First-principles data

Crystal	Case	Theory	Remark	Gibbs free energy of the product complex relative to the separated reactants at 25 °C [kJ/mol]
H3PO4-induced splitting of TiF3-OTi(OH)3 (TiO2 model cluster) at its Ti–O bond under aqueous conditions	3 additional explicit water molecules, 1 M etchant, pathway in which the metal first binds the incoming group	LC-ωPBE-D3(BJ)/SMD//B3LYP-D4	this method missed its lab check; includes the metal's uptake of water; the metal may hold too few waters; forms with a further bridge, which can be much lower, were left out	-25.3
hydrolysis of the Si–O bond in the SiO2 cluster model SiF3-OSi(OH)3 by H2O in aqueous solution	6 additional explicit water molecules, pure water, associative mechanism	ωB97M-V/C-PCM//B3LYP-D4	this method missed its lab check	12.5
the aqueous cleavage of the In-As bond of InCl2(H2O)-AsH2 (a cluster model of InAs) by HCl	3 further explicit waters, etchant at 1 mol/L, its parts already together, a path on which the metal first binds the new group	PBE0-D3(BJ)/SMD//B3LYP-D4	this method missed its lab check; includes the metal's uptake of water; the metal may hold too few waters	7.8
the aqueous cleavage of the Si-N bond of SiF3-NHCH3 (a cluster model of SiCN) by acid hydrolysis with H3O⁺	3 further explicit waters, etchant at 1 mol/L, associative path	ωB97M-V/C-PCM//B3LYP-D4	this method missed its lab check; probably too high, as the hydronium must stay beside the bond	-67.2